When Hf3TaO [Pm-3m] (+1.5% uniaxial strain along [110]) is calculated with r2SCAN, the atomic volume is 17.6 Å3/atom.
When Ta2SiP [P4mm] is calculated with r2SCAN-L, the atomic volume is 15.8 Å3/atom.
When Ti2CuAg3 [P-6m2] (-0.75% biaxial strain in the (11-20) plane) is calculated with TM, the atomic volume is 15.6 Å3/atom.
We ran WC on ordered Sn0.5Ge0.5 [P-3m1] (at 1 GPa) and found that its atomic volume is 28.1 Å3/atom.
We ran LDA on HfZrNbN2 [R3m] and found that its atomic volume is 13.0 Å3/atom.
We ran PET-OMat-S (machine-learned potential) on WRu2Co [P4/mmm] and found that its atomic volume is 13.5 Å3/atom.
We ran PBEsol on SrCaCuGa [R3m] and found that its atomic volume is 29.5 Å3/atom.
We ran r2SCAN+D3(BJ)-ATM on α-Mg2C3 and found that its atomic volume is 12.4 Å3/atom.